When Cs2MgBr4 (Pnma) is calculated with r2SCAN, the position of the strongest Raman peak is 166 1/cm, the Raman scattering efficiency of the strongest peak above 50 cm⁻¹ is 49.5 10⁻⁹ per cm and steradian, the total Raman dS/dΩ (non-LO modes with ω > 50 cm⁻¹) is 100.7 10⁻⁹ per cm and steradian, the integrated intensity of the strongest Raman mode normalized to the total spectral area is 49 % and the highest Γ-point phonon frequency without LO–TO splitting is 330 1/cm.
When Ra2NiPdH6 (I4/mmm) is calculated with r2SCAN, the position of the strongest Raman peak is 1564 1/cm, the Raman scattering efficiency of the strongest peak above 50 cm⁻¹ is 377676 10⁻⁹ per cm and steradian, the total Raman dS/dΩ (non-LO modes with ω > 50 cm⁻¹) is 855221 10⁻⁹ per cm and steradian, the integrated intensity of the dominant Raman line normalised to the sum over all lines above 50 cm⁻¹ (LO lines excluded) is 44 % and the highest Γ-point phonon frequency without LO–TO splitting is 1613 1/cm.
When SrMg2N2 (P-3m1, No. 164) is calculated with r²SCAN+rVV10 (remark: with a line 93% as strong at 437 cm⁻¹), the position of the strongest Raman peak is 364 1/cm.
We ran r2SCAN on NaLiMgGeO4 (Pc) and found that its position of the strongest Raman peak is 764 1/cm, its Raman scattering efficiency of the strongest peak above 50 cm⁻¹ is 41.8 10⁻⁹ per cm and steradian, its total Raman dS/dΩ (non-LO modes with ω > 50 cm⁻¹) is 130.5 10⁻⁹ per cm and steradian, its integrated intensity of the dominant Raman line normalised to the sum over all lines above 50 cm⁻¹ (LO lines excluded) is 32 % and its highest Γ-point phonon frequency without LO–TO splitting is 785 1/cm.
We ran r²SCAN+rVV10 on Cs2AgGaF6 (P-3m1) (remark: with a line 98% as strong at 563 cm⁻¹) and found that its position of the strongest Raman peak is 523 1/cm.
We ran r²SCAN+U on RaBaNi2O6 (P-6m2, No. 187) (remark: with a line 98% as strong at 636 cm⁻¹) and found that its position of the strongest Raman peak is 438 1/cm.
We ran r²SCAN+rVV10 on Cs2NaRhF6 (R-3m) and found that its position of the strongest Raman peak is 517 1/cm, its Raman scattering efficiency of the strongest peak above 50 cm⁻¹ is 34.1 10⁻⁹ per cm and steradian, its total Raman dS/dΩ (non-LO modes with ω > 50 cm⁻¹) is 154.4 10⁻⁹ per cm and steradian, its integrated intensity of the dominant Raman line normalised to the sum over all lines above 50 cm⁻¹ (LO lines excluded) is 22 % and its highest Γ-point phonon frequency without LO–TO splitting is 552 1/cm.
We ran r2SCAN on K3CuSi4 (Ama2, No. 40) and found that its position of the strongest Raman peak is 495 1/cm, its Raman scattering efficiency of the strongest peak above 50 cm⁻¹ is 2591.3 10⁻⁹ per cm and steradian, its total Raman dS/dΩ (non-LO modes with ω > 50 cm⁻¹) is 7831.8 10⁻⁹ per cm and steradian, its integrated intensity of the dominant Raman line normalised to the sum over all lines above 50 cm⁻¹ (LO lines excluded) is 33 % and its highest Γ-point phonon frequency without LO–TO splitting is 495 1/cm.
We ran r²SCAN+rVV10 on WO2Cl2·H2O (Pmn21) and found that its position of the strongest Raman peak is 636 1/cm, its Raman scattering efficiency of the strongest peak above 50 cm⁻¹ is 3011.9 10⁻⁹ per cm and steradian, its total Raman dS/dΩ (non-LO modes with ω > 50 cm⁻¹) is 8535.1 10⁻⁹ per cm and steradian, its integrated intensity of the dominant Raman line normalised to the sum over all lines above 50 cm⁻¹ (LO lines excluded) is 35 % and its highest Γ-point phonon frequency without LO–TO splitting is 3744 1/cm.